DFT results

Si-terminated NbSi2(10-12) with subsurface interstitial Cl, 1.0 Cl atoms/nm², most stable site up to 2.15 Å deep; RPBE on rescaled rev-vdW-DF2 geometries (remark: the same calculation in rev-vdW-DF2 missed its lab check on pure metals; a host atom moved far off its site; metastable, as a structure with a displaced host atom lies over 1 eV lower; reference state: a host atom moved far off its site); E_rel with respect to Cl_ads 6.66 eV